Computed values

Task: estimate the HISS result for MgHgS2 [Pmn21] (on the lattice of MgHgSe2).
Answer: calculated minimum vertical band gap 3.035 eV

Task: estimate the PBE0 result for CdP4STl4 [R3m, No. 160].
Answer: calculated minimum vertical band gap 0.487 eV